DFT results

polar o-phase of HfO2 (Pca2₁), film constrained in plane to the (111) net of the polar phase, biaxially strained by +3%, in its own energetically favored orientation; r²SCAN+rVV10; effective coordination number of hafnium: 6.6; average bond length of Hf: 2.142 Å; effective coordination number of oxygen: 3.3; average bond length of O: 2.143 Å
Hf0.5Zr0.5O2 in the centrosymmetric, antipolar orthorhombic Pbca structure, lattice-matched to the polar phase's (111) plane under -2% biaxial strain, own minimum-energy orientation, cation disorder from a single Hf16Zr16O64 SQS; r²SCAN+rVV10; effective coordination number of hafnium: 6.8; average bond length of Hf: 2.122 Å; effective coordination number of zirconium: 6.8; average bond length of Zr: 2.134 Å; effective coordination number of oxygen: 3.4; average bond length of O: 2.126 Å